monoclinic V3O7 (space group P2_1, No. 4) / r2SCAN+U shifted to the HSE06 gap / optical birefringence at 589 nm 0.398
Cs8Au3I4 (space group C2/m) / r2SCAN+rVV10 shifted to the HSE06 gap / optical birefringence at 589 nm 0.104 / direct absorption onset at α = 1 μm⁻¹ 0.57 eV
monoclinic Rb2Sc2UTe6 (space group C2/m, No. 12) / r2SCAN+rVV10 shifted to the HSE06 gap / optical birefringence at 589 nm 0.543